PET-MAD-S 1.6 (machine-learned potential) run on Au7Zn (Fm-3m), Hg substituting for Zn, 1 in 4 finished: energy of substitution = 0.45 eV
HSE06 run on Na2TlNbO4 (I-42m), Ta substituting for Nb, 1 in 4 finished: theoretical largest spacing between adjacent energy levels near the Fermi level = 4.574 eV, theoretical gap between the highest occupied and lowest unoccupied levels = 4.574 eV
HLE16 run on InGa2Te3 (No. 8), two-dimensional (2D) nanosheet, layer count 2 finished: theoretical energy band gap = 1.65 eV
HSE06 run on Pr2CuO4 (No. 139) finished: total magnetic moment per atom = 0.53 Bohr magnetons per atom
HSE06 run on GaAlPSb (No. 8), (010) surface, slab thickness = 4.1 Å finished: theoretical energy band gap = 2.28 eV
r²SCAN+SOC run on A15 Nb3Ir, Sb substituting for Ir (Sb_Ir), dopant: Sb, 25% finished: near-Fermi-level density of states (DOS, window half-width ≈ 0.4 eV) = 0.880 states/eV per atom
HSE12s run on Sb2S3 (No. 2), two-dimensional (2D) nanosheet, layer count 2 finished: conduction-band effective mass = 0.68 m_e
HSE06 run on Hf8Co4SnSb3 (Cm) (remark: doubtful: it includes the strain energy of another functional's geometry) finished: ΔE_mix vs. P21/m Hf2CoSn and P21/m Hf2CoSb = 0.307 meV atom⁻¹